Calculated properties

* Ir-Pt compound IrPt (Pmma), at the lattice parameters of CoPt: PBEsol+SOC density of states within about 0.2 eV of the Fermi level 1.294 states/eV per atom
* NiAu2Si (nickel gold silicide) (I-4m2): hybrid DFT (HSE06) density of states within about 0.2 eV of the Fermi level 0.369 states/eV per atom, mean Fermi velocity 6.627 10⁵ m/s
* Ta-V-Mn-Co compound Ta2VMnCo2 (C2/m): r2SCAN+rVV10 (remark: doubtful) density of states within about 0.2 eV of the Fermi level 0.875 states/eV per atom, spin polarisation near the Fermi level -4.81 %, largest spin moment on one atom 2.261 μB
* SrMg2Sn2 (I4/mmm), -1.2% uniaxial strain along [110]: r2SCAN-L density of states within about 0.2 eV of the Fermi level 0.319 states/eV per atom, energy relative to the unstrained cell 0.859 meV/atom, uniaxial stress, positive in tension -0.553 GPa